First-principles data

Within optB88-vdW//rev-vdW-DF2, breakdown of CNH already adsorbed on tungsten (110) into NH* and adsorbed C (remark: not checked against measurements) is found to have a surface reaction energy ΔE, each adsorbate in its own cell of -1.25 eV. Within r2SCAN-D4//ωB97X-D3(BJ), gaseous Ga(SiH3)2 (name: bis(silyl)gallium) (remark: not checked against measurements) is found to have an ionization energy without geometry relaxation of 7.23 eV, an adiabatic ionization potential of 6.36 eV, a vertical electron affinity EA_v of 1.19 eV, an EA_ad of 1.83 eV and a vertical photodetachment energy of the anion of 2.42 eV. atomic O adsorbed on α-cristobalite SiO2(101) with 4.9 Cl per nm² (coverage 0.61 per nm², reacted: OCl (with Cl from the surface, on Si)) was studied in r2SCAN+rVV10 (remark: not checked against measurements; other products may be lower), where its reactive adsorption energy E_ads vs. gas-phase adsorbate (more negative = stronger binding) equals -2.68 eV. Within r2SCAN, a titanium substitutional (TiIr) in fcc Ir (No. 225) (remark: the same calculation in PBEsol missed its lab check) is found to have an Ω_rel of 0.4 Å3, a biaxial strain coefficient of the formation energy, (111) plane, tensile strain positive of -15 meV/% and a formation energy change per unit tensile strain under [100] uniaxial stress of -4 meV/%. Within r2SCAN with HSE06 band edges, aluminum in an interstitial position (Al_i) in cubic perovskite TiSrO3 (in the growth that favours it most, with chemical potentials relative to the elements of -0.56 eV for Al) (remark: a lower state may be missing; not checked against measurements) is found to have an E_f(q = +3, EF = E_VBM) of -5.71 eV and a formation energy with the Fermi level at midgap of -0.71 eV. MoCl5 adsorbed on a full inhibitor layer of aniline (bound by aniline → C6H6N* + ½ H2; 3.4 per nm²) on bare WC(0001), ending in W (0.88 nm² cell, gas at 10 Pa) was studied in transition-state theory on optB88-vdW//r2SCAN+rVV10 (remark: not checked against measurements; each molecule is taken to wait as the bound ion; the adsorbed precursor is ionized, so this holds only at about one per cell; with estimated vibrations), where its log₁₀ of the equilibrium fractional surface coverage of the undissociated molecule at 400 °C, reactions excluded equals 0.0. Within PBE0-D3(BJ)//ωB97X-D3(BJ), the gas-phase dissociative electron attachment e⁻ + RuCp(CO)2 → RuCp(CO)⁻ + CO (remark: not checked against measurements) is found to have a 0 K thermochemical threshold energy of 1.24 eV. Within r2SCAN, an O atom (bonded to 2 In and 2 Zn at 2.03 to 2.22 Å) in amorphous In-Zn oxide (In:Zn = 1:1) (defect-free, quenched sample 4) (remark: such values missed their lab check; a learned potential made the glass) is found to have an electric quadrupole coupling constant C_Q of the O-17 nucleus of 1.87 MHz and a quadrupole asymmetry parameter η of 0.34. A silver substitutional (AgSi) in Si-I (charge -2, spin 1/2, about C1 symmetry, nucleus: Si with 4 Si at 2.36 to 2.37 Å, 5.84 Å from the atom with the most spin) was studied in r2SCAN on HSE06 geometries (remark: rough, as it's sensitive to the k-mesh; the isotropic part lacks core polarization), where its isotropic ²⁹Si hyperfine parameter A_iso equals -22.7 MHz and its ²⁹Si anisotropic HFCC A_aniso (A∥ = A_iso + 2A_aniso) equals -3.42 MHz. Within r2SCAN, an O atom (bonded to 1 In and 3 Ga; 3.28 Å from the defect) at an O vacancy (charge +2; the missing O was bonded to 3 In and 1 Ga; nearest metals Ga at 2.0 Å, In at 2.3 Å, In at 2.5 Å, In at 2.7 Å and In at 3.3 Å) in amorphous In-Ga-O with In:Ga = 1:1 (remark: such values missed their lab check; a learned potential made the glass) is found to have an electric quadrupole coupling constant C_Q of the O-17 nucleus of -2.79 MHz and a quadrupole asymmetry parameter η of 0.46. Within harmonic transition-state theory on rev-vdW-DF2, the reaction Ni(iPr-amd)2* → Ni(CH3CH(CH2)NC(CH3)NCH(CH3)CH3)(iPr-amd)* + H* on Al/Ni-terminated NiAl(110) precovered with 2.4 CH3 per nm² (1.64 nm² cell, iPr-amd: N,N'-diisopropylacetamidinate) (remark: this method missed its lab check on clean surfaces' barriers; any barrier to entering the layer is left out; may be too fast, as any rise to the separated fragments isn't counted) is found to have a base-10 logarithm of the reaction probability per incident gas molecule at 300 °C, if not blocked by the layer of -4.9. formation of the SiH3⁻ fragment ion from gas-phase Hf(SiH3)Cl3⁻ by neutral loss of HfCl3 was studied in ωB97M-V//ωB97X-D3(BJ) (remark: not checked against measurements), where its ΔE_diss(0 K) equals 2.61 eV. CO adsorbed at the bare TiN(111) surface terminated by Ti atoms (coverage 1.08 per nm², intact) was studied in rev-vdW-DF2 (remark: the same calculation in r2SCAN+rVV10 missed its lab check), where its binding energy to the surface (negative if bound) equals -3.27 eV. Within CCSD(T)//ωB97X-D3(BJ), the gas-phase dissociative electron attachment e⁻ + MgMeCl → MgMe⁻ + Cl (remark: not checked against measurements) is found to have a 0 K thermochemical threshold energy of 3.99 eV. the gas-phase reaction ZrCp2Et2 → ZrCp2HEt + C2H4 was studied in ωB97M(2)//PBE0-D3(BJ) (remark: not checked against measurements), where its 298 K reaction enthalpy equals 97.1 kJ/mol. Within optB88-vdW//rev-vdW-DF2, the reaction CHOH* → COH* + H* on Co(0001) (remark: not checked against measurements) is found to have a surface reaction energy ΔE, each adsorbate in its own cell of -0.71 eV.